| formula | system | theory | remark | E$_{elec}$(S = 2) − E$_{elec}$(S = 1) [eV] |
|---|---|---|---|---|
| gaseous RuCl2(OH)⁺ | triplet, cation of: dichloro(hydroxo)ruthenium | B2GP-PLYP-D3(BJ)//ωB97X-D3(BJ) | - | 0.35 |
| gaseous RuHF2⁺ | triplet, cation of: difluorohydridoruthenium | PBE0-D3(BJ)//ωB97X-D3(BJ) | - | 0.06 |
| gaseous MoO(NMe2)⁻ | triplet, anion of: (dimethylamido)oxomolybdenum | ωB97M-V//ωB97X-D3(BJ) | - | 0.28 |
| gaseous Mo(NtBu) | name: (tert-butylimido)molybdenum | PBE0-D3(BJ)//ωB97X-D3(BJ) | a ground state's spin is unsure | -0.17 |
| gaseous Ru(EtCp)⁻ | triplet, anion of: (ethylcyclopentadienyl)ruthenium | PBE0-D3(BJ)//ωB97X-D3(BJ) | a ground state's spin is unsure | 0.01 |
| gaseous WHF2⁻ | triplet, anion of: difluorohydridotungsten | B2GP-PLYP-D3(BJ)//ωB97X-D3(BJ) | a ground state's spin is unsure | 0.23 |
| gaseous MoO(OH)⁻ | triplet, anion of: hydroxooxomolybdenum | r²SCAN-D4//ωB97X-D3(BJ) | - | 0.14 |
| gaseous IrF5 | name: iridium pentafluoride | ωB97M-V//ωB97X-D3(BJ) | - | 0.30 |
| gaseous Co(OMe) | name: methoxocobalt | r²SCAN-D4//ωB97X-D3(BJ) | a ground state's spin is unsure | 0.13 |
| gaseous ReF4⁻ | triplet, anion of: rhenium tetrafluoride | PBE0-D3(BJ)//ωB97X-D3(BJ) | a ground state's spin is unsure | -0.10 |
| gaseous CrCl3⁺ | triplet, cation of: chromium trichloride | ωB97M-V//ωB97X-D3(BJ) | - | 0.62 |
| gaseous RuHCl2⁺ | triplet, cation of: dichlorohydridoruthenium | B2GP-PLYP-D3(BJ)//ωB97X-D3(BJ) | - | 0.31 |
| gaseous Mo(C4H6) | name: (butadiene)molybdenum | PBE0-D3(BJ)//ωB97X-D3(BJ) | a ground state's spin is unsure | -0.07 |
| gaseous RhF2⁺ | triplet, cation of: rhodium difluoride | B2GP-PLYP-D3(BJ)//ωB97X-D3(BJ) | - | 0.40 |
| gaseous WCp(CO)⁺ | triplet, cation of: carbonyl(cyclopentadienyl)tungsten | r²SCAN-D4//ωB97X-D3(BJ) | - | 0.33 |
| gaseous PdOBr⁺ | triplet, cation of: bromooxopalladium | ωB97M-V//ωB97X-D3(BJ) | a ground state's spin is unsure; spin-contaminated | 0.10 |